First-principles data

Within r²SCAN ΔSCF, N on O's site next to W on In's site in InGaZnO4 (space group P2/m) (Ga and Zn ordered in rows, charge +2, on the In site with 6 O at 2.17 to 2.23 Å and the O site with 1 Ga at 1.94 Å and 3 In at 2.21 to 2.23 Å, atom: W with 1 N at 1.80 Å and 5 O at 1.95 to 2.35 Å, part of the defect) (remark: such values missed their lab check, which had only other elements) is found to have an initial-state part of the W 4f shift (relative to W on Ga's site at charge +3) of -1.06 eV.